First-principles data

We ran DFT-r2SCAN on V(N)⁰ (site 3 of 6) in In₇N₆As (space group #1) (28-atom cell, from the pure elements) and found that its formation energy E_f is 1.6 eV.

When V10Ga6C (space group P-31m) is calculated with r2SCAN+SOC, the density of states within about 0.4 eV of the Fermi energy is 0.676 states/eV per atom.